baddeleyite-type HfO2, Zr–C complex (Zr_Hf–C_O), charge +1, spin 1/2, on the O site with 3 Hf at a mean 2.08 Å, about C1 symmetry, nucleus: Hf with 6 O at 2.07 to 2.25 Å and 1 C at 2.21 Å, 2.21 Å from the atom with the most spin by DD-PBE0 on HSE06 geometries (remark: the isotropic part lacks core polarization) => isotropic hyperfine coupling constant of ¹⁷⁷Hf -12.8 MHz, ¹⁷⁷Hf dipolar HFC A_dip (A∥ = A_iso + 2A_dip) 1.67 MHz
α-quartz SiO2 (P3221), Zr on Si's site next to a vacancy of O, in its lowest form at each charge by DFT-HSE06 (remark: not checked against measurements) => change in defect formation energy at -1.5% volumetric strain under hydrostatic deformation, charge state 0 54 meV, change in defect formation energy at +1.5% volumetric strain under hydrostatic deformation, charge state 0 -54 meV, ΔE_form (-2% biaxial strain, (001) plane, q = 0) 126 meV, ΔE_form (+2% biaxial strain, (001) plane, q = 0) -140 meV, formation enthalpy change of the defect in charge state 0 with uniaxial loading along [100] to -1% strain, preferred orientation -4 meV, formation enthalpy change of the defect in charge state 0 with uniaxial loading along [100] to +1% strain, preferred orientation -71 meV
amorphous oxide of In and Zn in the atomic ratio 1:1, O atom (bonded to 2 In and 2 Zn; 3.20 Å from the defect) at an O vacancy with one H 4.6 Å away (charge -1; as H on metal; the missing O was bonded to 3 In and 1 Zn; the metals nearest to the vacant site are In at 1.7 Å, In at 2.3 Å, In at 2.5 Å, In at 2.5 Å and Zn at 3.5 Å) by DFT-r2SCAN (remark: such values missed their lab check; a learned potential made the glass; it may ionize in a larger cell; metals trap two of the electrons, and in HSE06 such forms are almost never as stable as charge +1; the sign means little, as η is near 1) => C_Q(¹⁷O) -1.82 MHz, EFG tensor asymmetry 0.97
alpha-quartz GeO2, Y–N complex (Y_Ge–N_O), charge +1, spin 1/2, about C1 symmetry, nucleus: O with 2 Ge at 1.79 to 1.81 Å and 1 Y at 2.81 Å, 2.85 Å from the atom with the most spin by DFT-HSE06 (remark: a lower, rearranged state exists) => isotropic hyperfine parameter a for ¹⁷O 3.58 MHz, ¹⁷O anisotropic HFCC A_aniso (A∥ = A_iso + 2A_aniso) -0.57 MHz, eQV_zz/h at the ¹⁷O nucleus -9.27 MHz, asymmetry parameter of the electric-field-gradient (EFG) tensor 0.46, spin-up minus spin-down electron count in the atom's Voronoi cell 0.002 electrons, site-projected net spin of p character (PAW sphere) 0.001 electrons
perovskite BaZrO3 supercell of 8 formula units with 2 Ba replaced by La and another 1 Ba removed, stress-free Pm cell, most stable ordering found, pseudocubic frame with a ≤ b ≤ c, single-domain state at 0 K, strain held fixed by DFT-PBEsol (remark: the same calculation in r2SCAN+rVV10 missed its lab check; the cell is polar, so this may be a frozen ferroelectric's response) => smallest principal component of the static permittivity tensor 36.2, middle eigenvalue of the static dielectric tensor 37.0, ε_static (largest eigenvalue) 58.1
polar orthorhombic (Pca21) Hf0.5Zr0.5O2 with Sc on 12.5% of the cation sites and compensating vacancies on 3.12% of the O sites, clamped to the polar phase's (001) plane at -2% biaxial strain, in its own lowest orientation, one quasi-random Hf14Zr14Sc4O62 cell by DFT (LDA) (remark: not checked against measurements) => shortest lattice parameter of the pseudocubic cell 4.906 Å, intermediate pseudocubic lattice constant 5.039 Å, longest pseudocubic lattice constant 5.200 Å
adsorbed AlH2 on Al-terminated NiAl(100) by rev-vdW-DF2 => sum of net atomic Bader charges over the adsorbate -0.54 e, ΔΦ upon adsorption (1 adsorbate per 1.0 nm²) 0.37 eV, highest-frequency harmonic mode of the adsorbate 1833 cm^-1
bixbyite In2O3, vacancy–Mo complex (Va_In–Mo_In), charge 0, on the In site with 6 O at 2.18 Å and the In site with 6 O at 2.13 to 2.23 Å, atom: In with 6 O at 2.09 to 2.62 Å, 3.4 Å from the defect by HSE06 ΔSCF on r2SCAN geometries (remark: such values missed their lab check, which had only other elements) => In 3d XPS chemical shift vs. the equivalent site in the defect-free crystal 0.05 eV, In 3d binding energy minus its site-averaged value in the defect-free lattice 0.06 eV
monoclinic Ga2O3, C–C complex (C_O–C_O), charge +1, spin 1/2, on the O site with 3 Ga at a mean 1.91 Å and the O site with 3 Ga at a mean 1.91 Å, about Ci symmetry, nucleus: O with 3 Ga at 1.81 to 1.95 Å, 3.36 Å from the atom with the most spin, mean of 2 alike by DFT-HSE06 => site-projected net spin of p character (PAW sphere) 0.012 electrons
SiO2/Si(110), Si atom (bonded to 3 O at 1.62 to 1.64 Å and 1 Si at 2.43 Å; 1.4 Å from the defect's centre; 3.6 Å into the amorphous SiO2 from the interface) at an O vacancy (charge 0; 3.4 Å into the amorphous SiO2 from the interface) in a stack by DFT-HSE06 (remark: one small model of the interface) => q_IAO(Si) in the ground state 1.40 e
Si dangling bond (backed by two O and one Si) with added O near the interface of SiO2 on Si0.75Ge0.25(110) strained to Si, 1.4 Å into the a-SiO2 from interface 1 by DFT-r2SCAN (remark: one site in one model; the site was built around H, so may be tight; a lower structure may be missing; the passivant also bonds to other atoms; not checked against measurements) => binding energy with respect to atomic O (positive = exothermic binding), q = -1 → -1 8.59 eV, O BE w.r.t. isolated atom (Fermi level at Si0.75Ge0.25 VB maximum, positive = bound) 7.58 eV, BE w.r.t. free O atom (positive = bound, midgap EF in Si0.75Ge0.25) 7.90 eV, binding energy relative to an isolated O atom with the Fermi level at the conduction band minimum of Si0.75Ge0.25 (positive = bound) 8.18 eV
free-standing slab model of the anatase (I41/amd) TiO2 (101) surface containing 6 cation layers, 2×1, no adsorbates, 2 Ga_Ti + 1 V_O / 39 Å², dopants in the outermost cation layer by r2SCAN+rVV10 (remark: not checked against measurements) => average bond-vector distortion on doping, cation layer 1 counted from the dopant side 0.38 Å, average bond-vector distortion on doping, cation layer 2 counted from the dopant side 0.07 Å, average bond-vector distortion on doping, cation layer 3 counted from the dopant side 0.03 Å, average bond-vector distortion on doping, cation layer 4 counted from the dopant side 0.01 Å, average bond-vector distortion on doping, cation layer 5 counted from the dopant side 0.01 Å, average bond-vector distortion on doping, cation layer 6 counted from the dopant side 0.01 Å